Formula & Symmetry & Case & Method & Remark & Result \\
\hline
lutetium monosilicide & Cmcm, no. 63 & Lu on Si's site paired with one Si vacancy & PBEsol + transition-state theory with r2SCAN vibrations & the same calculation in r2SCAN missed its lab check on diffusion in compounds & log10(D_defect,c / cm² s⁻¹) at 300 °C -20.9 \\
Cu vacancy on Al/Cu-terminated D513 Cu2Al3(11-20) & - & unreconstructed & PBEsol + transition-state theory with r2SCAN vibrations & the same calculation in r2SCAN missed its lab check on pure metals' adatoms; this ideal face wouldn't be stable in equilibrium & decimal logarithm of the defect diffusivity in cm²/s for surface migration across [001] at 300 °C -11.3; base-10 logarithm of the surface mass-transport coefficient δD in cm³ s⁻¹ across [001] at 100 °C, stoichiometric material -30.1; base-10 logarithm of the surface mass-transport coefficient δD in cm³ s⁻¹ across [001] at 300 °C, stoichiometric material -22.6; base-10 logarithm of the surface mass-transport coefficient δD in cm³ s⁻¹ across [001] at 400 °C, stoichiometric material -20.5 \\
niobium trialuminide & I4/mmm, no. 139 & missing Al atom, D0_22 structure & r2SCAN + transition-state theory with r2SCAN vibrations & this method missed its lab check on diffusion in compounds & log₁₀(Dd / cm² s⁻¹) of the defect itself at 300 °C, perpendicular to the c axis -10.6 \\
Al1 Zr1 & Cmcm, no. 63 & missing Zr atom & PBEsol + transition-state theory with r2SCAN vibrations & the same calculation in r2SCAN missed its lab check on diffusion in compounds; its lowest form is Al vacancy plus Al on Zr's site & log10 Dd ∥ b (defect diffusivity in cm²/s, T = 300 °C) -19.5 \\
ruthenium monosilicide & Pm-3m, no. 221 & Ru-Si divacancy & PBEsol + transition-state theory with r2SCAN vibrations & the same calculation in r2SCAN missed its lab check on diffusion in compounds & log₁₀ of the defect's own diffusivity (cm²/s, not multiplied by defect concentration) at 300 °C -23.6 \\
NbSi2 & P6222 & Nb-Si divacancy & r2SCAN + transition-state theory with r2SCAN vibrations & this method missed its lab check on diffusion in compounds; a lower path may exist & log10(D_defect,c / cm² s⁻¹) at 300 °C -23.7 \\
Ta vacancy on Al/Ta-terminated D022 Al3Ta(112) & - & unreconstructed & r2SCAN + transition-state theory with r2SCAN vibrations & this method missed its lab check on pure metals' adatoms; uses lower magnetic states in which it wasn't relaxed & lg D_defect (D in cm²/s, 300 °C, along [11-1]) -50.7; lg(δD) for surface mass transport parallel to [11-1], δD in cm³/s, T = 100 °C, stoichiometric crystal -88.9; lg(δD) for surface mass transport parallel to [11-1], δD in cm³/s, T = 300 °C, stoichiometric crystal -60.4; lg(δD) for surface mass transport parallel to [11-1], δD in cm³/s, T = 400 °C, stoichiometric crystal -52.5 \\
Al atom adsorbed on Ca-terminated C15-Al2Ca(100) & - & unreconstructed, termination with the lowest surface energy & r2SCAN + transition-state theory with r2SCAN vibrations & this method missed its lab check on pure metals' adatoms; uses lower magnetic states in which it wasn't relaxed; this ideal face wouldn't be stable in equilibrium & log10 of the defect diffusion coefficient in cm²/s at 300 °C along the slower of two orthogonal surface directions -9.3; base-10 logarithm of the surface mass diffusivity δD in cm³/s for the stoichiometric crystal at 100 °C, along the slower of two orthogonal in-plane directions -25.7; base-10 logarithm of the surface mass diffusivity δD in cm³/s for the stoichiometric crystal at 300 °C, along the slower of two orthogonal in-plane directions -20.1; base-10 logarithm of the surface mass diffusivity δD in cm³/s for the stoichiometric crystal at 400 °C, along the slower of two orthogonal in-plane directions -18.5 \\
Lu adatom on Al-terminated L12 Al3Lu(110) & - & unreconstructed, termination with the lowest surface energy & RPBE + transition-state theory with r2SCAN vibrations & the same calculation in r2SCAN missed its lab check on pure metals' adatoms; its lowest form is Lu on Al's site plus Al adatom; this ideal face wouldn't be stable in equilibrium & decimal logarithm of the defect diffusivity in cm²/s for surface migration across [001] at 300 °C -11.1; base-10 logarithm of the surface mass-transport coefficient δD in cm³ s⁻¹ across [001] at 100 °C, stoichiometric material -31.3; base-10 logarithm of the surface mass-transport coefficient δD in cm³ s⁻¹ across [001] at 300 °C, stoichiometric material -23.6; base-10 logarithm of the surface mass-transport coefficient δD in cm³ s⁻¹ across [001] at 400 °C, stoichiometric material -21.4 \\
Al adatom on Al/Ni-terminated D513 Ni2Al3(11-20) & - & unreconstructed & r2SCAN + transition-state theory with r2SCAN vibrations & this method missed its lab check on pure metals' adatoms; its lowest form is Al on Ni's site plus Ni adatom; this ideal face wouldn't be stable in equilibrium & lg D_defect (D in cm²/s, 300 °C, along [001]) -7.4 \\
Al3 Pd2 & P-3m1, no. 164 & Pd on Al's site paired with one Al vacancy & RPBE + transition-state theory with r2SCAN vibrations & the same calculation in r2SCAN missed its lab check on diffusion in compounds; its lowest form is 2 × Al vacancy plus Pd interstitial; a lower path may exist & log₁₀(Dd / cm² s⁻¹) of the defect itself at 300 °C, perpendicular to the c axis -10.6 \\
vacant Cu site on the (001) surface of C2/m-phase CuAl with mixed Al/Cu termination & - & most stable ideal bulk termination, β = 125° cell setting & PBEsol + transition-state theory with r2SCAN vibrations & the same calculation in r2SCAN missed its lab check on pure metals' adatoms & lg D_defect (D in cm²/s, 300 °C, along [0-10]) -8.8; lg(δD) for surface mass transport parallel to [0-10], δD in cm³/s, T = 100 °C, stoichiometric crystal -22.0; lg(δD) for surface mass transport parallel to [0-10], δD in cm³/s, T = 300 °C, stoichiometric crystal -17.8; lg(δD) for surface mass transport parallel to [0-10], δD in cm³/s, T = 400 °C, stoichiometric crystal -16.6 \\
Si adatom on TiSi2(021) (C49 phase, Si-terminated) & - & unreconstructed & PBEsol + transition-state theory with r2SCAN vibrations & the same calculation in r2SCAN missed its lab check on pure metals' adatoms; another, rearranged cut of this plane is lower; this ideal face wouldn't be stable in equilibrium & lg D_defect (D in cm²/s, 300 °C, along [100]) -4.3 \\
Al3 Ir1 & P63/mmc, no. 194 & Ir self-interstitial & r2SCAN + transition-state theory with r2SCAN vibrations & this method missed its lab check on diffusion in compounds; a lower path may exist; may depend on the cell's size; may not be converged with the cell's size; the crystal distorts easily, so it may depend on the cell & log₁₀(Dd / cm² s⁻¹) of the defect itself at 300 °C, perpendicular to the c axis -10.5 \\
the Rh vacancy on Si-terminated B20 RhSi(111) & - & ideal cut, lowest-energy termination & RPBE + transition-state theory with r2SCAN vibrations & the same calculation in r2SCAN missed its lab check on pure metals' adatoms; a lower path may exist; this ideal face wouldn't be stable in equilibrium & log10 of the surface-defect hopping diffusivity in cm²/s at 300 °C -16.8; log10 of the surface-layer thickness–diffusivity product for mass transport (δD, cm^3 s^-1), 100 °C, at exact stoichiometry -52.4; log10 of the surface-layer thickness–diffusivity product for mass transport (δD, cm^3 s^-1), 300 °C, at exact stoichiometry -36.4; log10 of the surface-layer thickness–diffusivity product for mass transport (δD, cm^3 s^-1), 400 °C, at exact stoichiometry -32.0 \\
the Au vacancy on Al/Au-terminated P21/m AuAl(10-1) & - & ideal cut, lowest-energy termination, cell with β = 92° & PBEsol + transition-state theory with r2SCAN vibrations & the same calculation in r2SCAN missed its lab check on pure metals' adatoms; a lower path may exist; this ideal face wouldn't be stable in equilibrium & lg D_defect (D in cm²/s, 300 °C, along [010]) -6.1; lg(δD) for surface mass transport parallel to [010], δD in cm³/s, T = 100 °C, stoichiometric crystal -24.9; lg(δD) for surface mass transport parallel to [010], δD in cm³/s, T = 300 °C, stoichiometric crystal -19.9; lg(δD) for surface mass transport parallel to [010], δD in cm³/s, T = 400 °C, stoichiometric crystal -18.5 \\